First-principles data

Crystal  Case  Theory  Remark  Result
methylated amorphous SiO2 (a model of SiOCH), with 2.8 Si-CH3 and 1.4 OH per nm², carrying the product of O-H* + Ru(tmm)(CO)3 → O-Ru(CO)3(tmm·H)*  reaction Ru(CO)3(tmm·H)* + H2 → Ru(CO)2(tmm·H)(H2)* + CO, 1.45 nm² cell, gas at 10 Pa  transition-state theory on HSE06-D3(BJ)//r2SCAN+rVV10  not checked against measurements; a lower path may exist; one patch of a glass that a learned potential made; the precursor's own reaction is doubtful; the slab may have a lower form; with estimated vibrations  log10 of the net turnover frequency in s⁻¹ at 150 °C, neglecting competing reactions -15.5; log10 of the net turnover frequency in s⁻¹ at 250 °C, neglecting competing reactions -12.0; log10 of the net turnover frequency in s⁻¹ at 350 °C, neglecting competing reactions -9.6; log10 of the net turnover frequency in s⁻¹ at 450 °C, neglecting competing reactions -7.9
clean W(110) surface  reaction C2H5O* → C2H4O + H* at a full inhibitor layer of ethanol (bound by EtOH → C2H5O* + ½ H2; 6.7 per nm²), 1.48 nm² cell  transition-state theory on rev-vdW-DF2//r2SCAN+rVV10  r2SCAN+rVV10 missed its lab check on layers' densities and losses; the loss may only thin the layer; with estimated vibrations  log10 of the net turnover frequency in s⁻¹ at 150 °C, neglecting competing reactions 2.6; log10 of the net turnover frequency in s⁻¹ at 250 °C, neglecting competing reactions 5.3; log10 of the net turnover frequency in s⁻¹ at 350 °C, neglecting competing reactions 7.1; log10 of the net turnover frequency in s⁻¹ at 450 °C, neglecting competing reactions 8.2
pristine TiN(100)  reaction [CH3O]* + Ru(tmm)(CO)3 → [CH3O]Ru(tmm)(CO)2* + CO (Ru(tmm)(CO)3 = tricarbonyl(trimethylenemethane)ruthenium) at a full inhibitor layer of trimethoxy(propyl)silane (bound by Si(nPr)(OMe)3 → SiC5H13O2* + CH3O*; 1.7 per nm²), less one molecule per cell,, 1.78 nm² cell, gas at 10 Pa  transition-state theory on r2SCAN+rVV10  not checked against measurements; a spectator ligand has slipped on or left its metal; from a constrained structure, not a true saddle; with estimated vibrations  log10 of the net turnover frequency in s⁻¹ at 150 °C, neglecting competing reactions -11.8; log10 of the net turnover frequency in s⁻¹ at 250 °C, neglecting competing reactions -7.1; log10 of the net turnover frequency in s⁻¹ at 350 °C, neglecting competing reactions -5.3
amorphous Si3N4 with surface densities of 4.3 NH2 and 4.3 NH per nm²  reaction N-[C2H6ClSi]* + MoO2Cl2 → N-MoOCl2(O[C2H6ClSi])* at a full inhibitor layer of dichlorodimethylsilane (bound by SiMe2Cl2 + H* → SiC2H6Cl* + HCl; 2.6 per nm²), 1.16 nm² cell, gas at 10 Pa  transition-state theory on r2SCAN+rVV10  not checked against measurements; an unconfirmed saddle; its edge-sharing tetrahedra may be unusually reactive; one patch of a glass that a learned potential made; the slab has a lower form; with estimated vibrations  log10 of the net turnover frequency in s⁻¹ at 250 °C, neglecting competing reactions -15.9; log10 of the net turnover frequency in s⁻¹ at 400 °C, neglecting competing reactions -12.8; log10 of the net turnover frequency in s⁻¹ at 550 °C, neglecting competing reactions -11.0
amorphous Al2O3 with 7.2 OH/nm²  reaction O-H* + AlMe2(OiPr) → O-AlMe2* + iPrOH (AlMe2(OiPr) = isopropoxodimethylaluminium) at a full inhibitor layer of bis(dimethylamino)dimethylsilane (bound by SiMe2(NMe2)2 + H* → SiC4H12N* + C2H7N; 1.8 per nm²), less one molecule per cell,, 1.11 nm² cell, gas at 10 Pa  transition-state theory on HSE06-D3(BJ)//r2SCAN+rVV10  not checked against measurements; one patch of a glass that a learned potential made; the slab has a lower form; with estimated vibrations  log10 of the net turnover frequency in s⁻¹ at 150 °C, neglecting competing reactions 3.6; log10 of the net turnover frequency in s⁻¹ at 250 °C, neglecting competing reactions 4.3; log10 of the net turnover frequency in s⁻¹ at 350 °C, neglecting competing reactions 4.3
bare Mo(110)  reaction Mo(NtBu)2(NMe2)2 → Mo(NtBu)2(NMe2)* + NMe2* (Mo(NtBu)2(NMe2)2 = bis(tert-butylimido)bis(dimethylamido)molybdenum) at a full inhibitor layer of butanal (bound by butanal → C4H7O* + ½ H2; 5.9 per nm²), 1.54 nm² cell, gas at 10 Pa  transition-state theory on rev-vdW-DF2//r2SCAN+rVV10  not checked against measurements; a structure isn't fully relaxed; from a constrained structure, not a true saddle; the final products' energy is unknown; with estimated vibrations  log10 of the net turnover frequency in s⁻¹ at 150 °C, neglecting competing reactions -63.1; log10 of the net turnover frequency in s⁻¹ at 250 °C, neglecting competing reactions -52.4; log10 of the net turnover frequency in s⁻¹ at 350 °C, neglecting competing reactions -45.2
amorphous HfO2 with 6.7 OH/nm²  reaction O-H* + HfCl4 → O-HfCl3* + HCl at a full inhibitor layer of 3-hexyne (bound by hexyne + H* → C6H11*; 2.5 per nm²), 1.19 nm² cell, gas at 10 Pa  transition-state theory on r2SCAN+rVV10  not checked against measurements; includes a rearrangement of the surface; one patch of a glass that a learned potential made; with estimated vibrations  log10 of the net turnover frequency in s⁻¹ at 150 °C, neglecting competing reactions -0.9; log10 of the net turnover frequency in s⁻¹ at 250 °C, neglecting competing reactions 1.8; log10 of the net turnover frequency in s⁻¹ at 350 °C, neglecting competing reactions 2.6
clean Ru(0001) surface  reaction Hf(NMe2)4 → Hf(NMe2)3* + NMe2* (Hf(NMe2)4 = tetrakis(dimethylamido)hafnium) at a full inhibitor layer of iodoethane (bound by EtI → C2H4* + I* + ½ H2; 2.5 per nm²), less one molecule per cell,, 1.57 nm² cell, gas at 10 Pa  transition-state theory on rev-vdW-DF2//r2SCAN+rVV10  not checked against measurements; the inhibitors move aside, over an unknown barrier; the product can fall back, so it assumes a further step that takes 1 s; with estimated vibrations  log10 of the net turnover frequency in s⁻¹ at 150 °C, neglecting competing reactions -9.3; log10 of the net turnover frequency in s⁻¹ at 250 °C, neglecting competing reactions -11.4; log10 of the net turnover frequency in s⁻¹ at 350 °C, neglecting competing reactions -12.7